Computed values

Formula & System & Method & Remark & Result \\
\hline
free-standing (101) slab of polar orthorhombic (Pca21) Hf$_{0.5}$Zr$_{0.5}$O$_2$ with 4 cation layers & [001] polar axis, Hf and Zr on alternating atomic planes, coverage per 37 Å² of 1 OH⁻ (positive face) and 1 H⁺ (negative face) & r2SCAN+rVV10 & the same calculation in HSE06 missed its lab check; sensitive to the arrangement of H; the k-mesh can miss a band edge & ionisation energy from the bulk band edge (polarisation's positive face) 6.19 eV; E$_{vac}$ − E$_{VBM}$(bulk) at the negative polar surface 6.40 eV \\
free-standing ZrO$_2$ slab (parent phase: tetragonal P42/nmc, orientation: (112), cation layers: 8) & 2 oxygen per 37 Å² of each face exchanged for 2 fluorine apiece, indices for lattice parameters 3.6, 3.6 and 5.2 Å & one-shot HSE06 on r2SCAN+rVV10 orbitals and geometries & this method missed its lab check; the k-mesh can miss a band edge & depth of the bulk valence band maximum below the average of the two surface vacuum levels 10.17 eV \\